Compound & Space group & Theory & Result \\
\hline
trigonal RbTlTe & P31m & r²SCAN+rVV10 & calculated band gap 1.04 eV \\
Na2TeI6 & P-31m & r²SCAN+rVV10 & volume 39.1 Å³ per atom \\
orthorhombic U3Rh4Ge4 & Immm & r2SCAN & states at Fermi level 0.703 per eV per atom \\
orthorhombic Mg3CdS4 & Pmn21 & HSEsol & magnetic moment 0.00 μB per atom \\
orthorhombic RbCrVF6 & Imma & r2SCAN & formation energy -3.13 eV per atom \\
hexagonal VNi3Sb4 & P63/mmc & r2SCAN & volume 18.1 Å³ per atom \\
monoclinic Li4TiV3O8 & C2/m & r²SCAN+U & volume 9.0 Å³ per atom \\
ZnTaO3F & P-1 & G0W0 with spin-orbit coupling & calculated band gap 6.38 eV \\